compound; method; remark; result
GaN–amorphous Hf0.9Si0.1O1.71N0.19 interface; r²SCAN with hybrid band edges; a learned potential made the glass; valence band offset (barrier for holes) 0.478 eV
interface of InP with Zn0.5625Hg0.4375Se, (110) orientation, at the in-plane lattice constant of InP; HSE06 with spin–orbit coupling; this method failed a lab check: barrier for electrons; band offset CBM(Hg0.4375Zn0.5625Se) − CBM(InP) -0.473 eV